TaMo (space group Cmmm), +2.25% biaxial strain in the (100) plane, other dimensions held by r²SCAN → density of states within about 0.2 eV of the Fermi level 0.762 states/eV per atom, mean Fermi velocity 6.240 10⁵ m/s
LaScFe₂O₆ (lanthanum scandium iron oxide) (space group R32) by GGA-PBE → calculated band gap 0.00 eV
TaMo₂ReS₈ (tantalum molybdenum rhenium sulfide) (space group P2/m) by r2SCAN+D3(BJ) → energy of formation -0.77 eV/atom
Ti₃VO₈ (titanium vanadium oxide) (space group C2/m), +5.4% shear strain between [010] and [100] by SCAN (remark: doubtful: the run may have ended in a false, metastable or unconverged electronic or spin state) → density of states within about 0.4 eV of the Fermi level 0.222 states/eV per atom, spin polarisation near the Fermi level 99.45 %, largest spin moment on one atom 0.974 μB